First-principles data

h-BN (space group P6₃/mmc, hexagonal), -4.5% biaxial strain in (0001), no Poisson relaxation
functional: rev-vdW-DF2
mean nearest-neighbor separation: 1.385 Å
shortest center-to-vertex distance in the B coordination polyhedron: 1.385 Å
longest B bond length in the first coordination shell: 1.385 Å